Computed values

Ta<sub>3</sub>W<sub>2</sub>Ru (space group #123); r2SCAN+SOC; density of states within about 0.2 eV of the Fermi level: 0.464 states/eV per atom
Ta2Se (space group P4/nmm), sheet, 1 layer; r2SCAN+D3(BJ)+SOC; density of states within about 0.2 eV of the Fermi level: 0.644 states/eV per atom
(110)-oriented Ta<sub>3</sub>Cr surface (space group #123), 4.5 Å thin film; LDA (remark: doubtful); density of states within about 0.2 eV of the Fermi level: 1.524 states/eV per atom
(100)-oriented Ba<sub>3</sub>LaO<sub>4</sub> surface (space group #139), 13.4 Å thin film; r2SCAN+D4; density of states within about 0.2 eV of the Fermi level: 0.306 states/eV per atom
(100)-oriented Ba<sub>3</sub>SnCl<sub>2</sub> surface (space group #71), 9.5 Å thin film; MS-B86bl; density of states within about 0.2 eV of the Fermi level: 0.163 states/eV per atom
(101)-oriented IrCoGe<sub>4</sub> surface (space group #123), 13.3 Å thin film; BLYP; density of states within about 0.2 eV of the Fermi level: 0.482 states/eV per atom
(100)-oriented Sc<sub>3</sub>FeC<sub>4</sub> surface (space group #71), 5.0 Å thin film; r2SCAN+rVV10; density of states within about 0.2 eV of the Fermi level: 0.467 states/eV per atom; spin polarisation near the Fermi level: 10.35 %; largest spin moment on one atom: 2.306 μB
(100)-oriented CaLa<sub>2</sub>Ru surface (space group #12), 18.8 Å thin film; r²SCAN; density of states within about 0.2 eV of the Fermi level: 0.744 states/eV per atom
CaPtH4, (001) film, about 10 Å thick (on the ordered crystal's own axes), with Cl for the outermost H; TM; density of states within about 0.2 eV of the Fermi level: 0.265 states/eV per atom
MnFe<sub>3</sub>Ni (space group #160); HSE12s; density of states within about 0.2 eV of the Fermi level: 0.430 states/eV per atom; spin polarisation near the Fermi level: -58.76 %; largest spin moment on one atom: 3.703 μB
(001)-oriented ZrCrB surface (space group #129), 13.4 Å thin film; LDA (VWN); density of states within about 0.2 eV of the Fermi level: 0.761 states/eV per atom
Hf<sub>3</sub>NbCN<sub>2</sub> (space group #44); GGA-PBEsol; density of states within about 0.2 eV of the Fermi level: 0.443 states/eV per atom
Ti3VC2P2 (space group P3m1), (11-20) surface, 6.2 Å film; WC; density of states within about 0.2 eV of the Fermi level: 0.534 states/eV per atom
LaNi<sub>2</sub>Ga, slab model of the (10-10) surface, roughly 11 angstroms thick, using the ordered phase's crystallographic axes, outermost lanthanum atoms replaced by lutetium; r²SCAN; density of states within about 0.2 eV of the Fermi level: 0.735 states/eV per atom
Sc<sub>4</sub>Zn (space group #139); HSE12; density of states within about 0.2 eV of the Fermi level: 0.703 states/eV per atom
(11-20)-oriented Ti<sub>2</sub>Nb<sub>2</sub>C<sub>3</sub>N surface (space group #166), 4.6 Å thin film; HSE; density of states within about 0.2 eV of the Fermi level: 0.334 states/eV per atom
Sc2Mn2CSi2 (space group I4/mmm); GGA-PBEsol; density of states within about 0.2 eV of the Fermi level: 0.775 states/eV per atom; spin polarisation near the Fermi level: 0.95 %; shear modulus (Hill average): 102.5 GPa; Young's modulus (Hill average): 252.9 GPa; elastic constant C11: 358.7 GPa; elastic constant C12: 100.1 GPa
ZrNiZn<sub>3</sub> (space group #11); GGA-PBEsol; density of states within about 0.2 eV of the Fermi level: 0.563 states/eV per atom; shear modulus (Hill average): 45.37 GPa; Young's modulus (Hill average): 121.5 GPa; Poisson's ratio (Hill average): 0.339; longitudinal speed of sound in a polycrystal: 4.859 km/s; transverse speed of sound in a polycrystal: 2.398 km/s
(110)-oriented MgZr<sub>2</sub>Pt surface (space group #99), 9.4 Å thin film; r2SCAN+SOC; density of states within about 0.2 eV of the Fermi level: 0.781 states/eV per atom
(100)-oriented ZrCuGa surface (space group #62), 12.9 Å thin film; r2SCAN+SOC; density of states within about 0.2 eV of the Fermi level: 0.757 states/eV per atom
Pt2Te (space group P63/mmc), (10-11) surface, 12.6 Å film; r²SCAN; density of states within about 0.2 eV of the Fermi level: 0.472 states/eV per atom
Ti<sub>3</sub>Ni, slab model of the (001) surface, approximately 8 Å thick, with Cu on the outermost Ni sites; r²SCAN; density of states within about 0.2 eV of the Fermi level: 1.406 states/eV per atom
(100)-oriented Sc<sub>5</sub>S<sub>2</sub> surface (space group #15), 14.5 Å thin film; HISS; density of states within about 0.2 eV of the Fermi level: 0.677 states/eV per atom
NbIr, slab model of the (001) surface, approximately 10 Å thick, with Ta on the outermost Nb sites; HSE; density of states within about 0.2 eV of the Fermi level: 0.597 states/eV per atom